First-principles data

crystal, space group, system, expt., functional, remark, result
MgZnSe2, "Pmc21, No. 26", hole-type charge carriers, -, HSE06 + spin-orbit coupling, -, highest power factor over relaxation time (300 K) 7.0 ×10¹⁰ W/(m K² s); highest power factor over relaxation time (600 K) 19 ×10¹⁰ W/(m K² s); highest power factor over relaxation time (900 K) 34 ×10¹⁰ W/(m K² s)
Ba2AlTaO6, Fm-3m, at 600 K, -, r²SCAN, -, frequency below which heat is carried in 100 nm grains (50%) 90 cm-1; frequency below which heat is carried in 100 nm grains (90%) 341 cm-1
Cd2Si2AsP3, C2, at 600 K, -, r²SCAN, -, median free path (heat carriers) 160 nm; median speed (heat carriers) 2.9 km/s; median lifetime (heat carriers) 47 ps
MgSn2O3, "Pnma, No. 62", -, -, HSE06 + spin-orbit coupling, -, undoped carriers of each sign (900 K) 3.5e+15 per cm³
Sr2V3O9, "Cc, No. 9", -, -, r²SCAN+U and HSE06, signs depend on the cell's orientation, piezoelectric strain coefficient (d31) 0.5 pC/N; piezoelectric strain coefficient (d32) 0.9 pC/N; piezoelectric strain coefficient (d33) -5.5 pC/N; piezoelectric strain coefficient (d35) -4.8 pC/N
Sr4TeSe3, P2/c, -, -, r²SCAN+rVV10, -, mean on site force constant (Sr) 73 N/m; mean on site force constant (Te) 83 N/m; mean on site force constant (Se) 70 N/m
ZnAlCrO4, "Imma, No. 74", -, -, r²SCAN+U, -, "rms displacement at 298 K (Cr, a) 0.055 Å; rms displacement at 298 K (Cr, b) 0.053 Å; rms displacement at 298 K (Cr, c) 0.053 Å; rms displacement at 298 K (O, a) 0.063 Å; rms displacement at 298 K (O, b) 0.064 Å; rms displacement at 298 K (O, c) 0.062 Å"
ZnGa2Te2Se2, P1, -, -, r²SCAN+rVV10 and r²SCAN, -, largest longitudinal e 0.11 C/m²; largest longitudinal d 2.0 pC/N; largest shear d 3.2 pC/N; size of hydrostatic d 0.5 pC/N; largest longitudinal g 21.2 mV m/N; largest thickness coupling k2 0.2 %
ZnSe, R3m, at 300 K, "ZnSe (F-43m): thermal conductivity = 18 W/(m K) (polycrystal, CVD)", r²SCAN, -, lattice thermal conductivity 15 W/(m K); isotopically pure lattice thermal conductivity 16 W/(m K); lattice thermal conductivity in 100 nm grains 6.9 W/(m K); lattice thermal diffusivity 8.7 mm²/s; isochoric heat capacity 1.73 MJ/(m³ K); heat capacity weighted anharmonic linewidth percent of frequency 0.95
Tb3NS3, "Pnma, No. 62", calculated at 600 K, -, r²SCAN, -, frequency below which heat is carried (50%) 47 cm-1; frequency below which heat is carried (90%) 177 cm-1
Al4C2SeS, "I-4, No. 82", -, -, r²SCAN, -, elastic constant (C11) 180 GPa; elastic constant (C12) 78.4 GPa; elastic constant (C13) 87.4 GPa; elastic constant (C33) 171 GPa; elastic constant (C44) 99.8 GPa; elastic constant (C66) 86.7 GPa
CuAlGeS4, I-4, at 300 K, -, r²SCAN, -, lattice thermal conductivity within one 100 nm grain (a) 4.1 W/(m K); lattice thermal conductivity within one 100 nm grain (b) 4.1 W/(m K); lattice thermal conductivity within one 100 nm grain (c) 3.9 W/(m K)